Simulation summary

Formula & System & Theory & Remark & Change in average atomic-site electrostatic potential from layer 1 to layer 2 (numbered from the bottom up) [mV] & Change in average atomic-site electrostatic potential from layer 2 to layer 3 (numbered from the bottom up) [mV] & Change in average atomic-site electrostatic potential from layer 3 to layer 4 (numbered from the bottom up) [mV] \\
\hline
4-layer WS2 structure ordered AbA, BaB, AbA, BaB from bottom to top & anion positions in capital letters, lowest atomic plane first & rev-vdW-DF2 & not checked against measurements & 8.1 & 0.0 & -8.1 \\